Crystal & Space group & Theory & Result \\
\hline
Ca$_3$MgN$_2$ & No. 12 & r²SCAN+rVV10 & interband ε2 (0.5 eV) 17; interband ε2 (0.75 eV) 3.6; interband ε2 (1 eV) 1.3; interband ε2 (1.25 eV) 0.89; interband ε2 (1.5 eV) 0.82; interband ε2 (2 eV) 2.8 \\
NdP$_2$Ru$_2$ & I4/mmm & r2SCAN & interband ε2 (0.5 eV) 15; interband ε2 (0.75 eV) 23; interband ε2 (1 eV) 21; interband ε2 (1.25 eV) 11; interband ε2 (1.5 eV) 14; interband ε2 (2 eV) 11 \\
Y2NbRh5Zn2 & P4/mbm & r2SCAN & interband ε2 (3 eV) 15; interband ε2 (5 eV) 9.7 \\
TiTa$_3$Co$_2$ & No. 42 & r2SCAN & interband ε2 (3 eV) 21; interband ε2 (5 eV) 12 \\
PdPt$_5$Cu$_6$ & No. 10 & r2SCAN & interband ε2 (3 eV) 13; interband ε2 (5 eV) 4.7 \\
LaTh$_4$Se$_5$ & No. 12 & r²SCAN+rVV10 & interband ε2 (0.5 eV) 23; interband ε2 (0.75 eV) 52; interband ε2 (1 eV) 31; interband ε2 (1.25 eV) 15; interband ε2 (1.5 eV) 9.0; interband ε2 (2 eV) 4.2 \\
Am$_2$O$_2$Cl & No. 164 & r2SCAN & interband ε2 (3 eV) 2.2; interband ε2 (5 eV) 1.7 \\
Hf$_3$Zn$_4$Ga$_2$ & No. 12 & r2SCAN & interband ε2 (0.5 eV) 19; interband ε2 (0.75 eV) 21; interband ε2 (1 eV) 22; interband ε2 (1.25 eV) 22; interband ε2 (1.5 eV) 22; interband ε2 (2 eV) 19 \\
Zn$_3$Ga$_7$ & No. 12 & r2SCAN & interband ε2 (3 eV) 8.2; interband ε2 (5 eV) 1.5 \\
Ca$_3$Mg$_4$Ge$_4$ & No. 71 & r2SCAN & interband ε2 (0.5 eV) 1.2; interband ε2 (0.75 eV) 1.5; interband ε2 (1 eV) 1.7; interband ε2 (1.25 eV) 2.6; interband ε2 (1.5 eV) 6.9; interband ε2 (2 eV) 18 \\
PtCd & P4/mmm & r2SCAN & interband ε2 (3 eV) 10; interband ε2 (5 eV) 6.7 \\
MgV2Rh9 & P4/mmm & r2SCAN & interband ε2 (3 eV) 19; interband ε2 (5 eV) 5.7 \\
Rh$_4$IrZn$_5$ & No. 123 & r2SCAN & interband ε2 (0.5 eV) 29; interband ε2 (0.75 eV) 16; interband ε2 (1 eV) 11; interband ε2 (1.25 eV) 8.0; interband ε2 (1.5 eV) 6.7; interband ε2 (2 eV) 8.6 \\
VSbO$_2$ & No. 12 & r²SCAN+U & interband ε2 (3 eV) 2.2; interband ε2 (5 eV) 4.4 \\
Y$_3$RuAg & No. 12 & r2SCAN & interband ε2 (0.5 eV) 64; interband ε2 (0.75 eV) 44; interband ε2 (1 eV) 33; interband ε2 (1.25 eV) 28; interband ε2 (1.5 eV) 25; interband ε2 (2 eV) 17 \\
FePdAu & Cmcm & r2SCAN & interband ε2 (3 eV) 15; interband ε2 (5 eV) 5.6 \\